Computed values

Within DFT (PBEsol), a (1 0 0) slab of GdCuOSe in No. 129 (film thickness 5.8 Å) is found to have a mean distance to the nearest neighbour of 2.263 Å, a distance between the film's outermost nuclei of 4.359 Å and a shortest distance between two atoms of 2.147 Å.

Within DFT (PBEsol), HgZn₂CdS₄ in No. 6 is found to have a volume of 22 Å³ per atom.

Within MACE-MPA-0 (machine-learned potential), BaPdCuGa in R3m is found to have an elastic constant C44 of 10.68 GPa, a Poisson's ratio (Hill average) of 0.312, a longitudinal speed of sound in a polycrystal of 3.265 km/s, a transverse speed of sound in a polycrystal of 1.707 km/s and an elastic Debye temperature of 196.9 K.

Within HSE06 hybrid DFT, the neutral Sr vacancy (site 1 of 2) in Sr₄RuGaO₈ in No. 65 (28-atom cell, μ_i = μ_i(pure element)) (remark: not the ground state; doubtful: it includes the strain energy of another functional's geometry) is found to have a defect formation energy of 9.1 eV.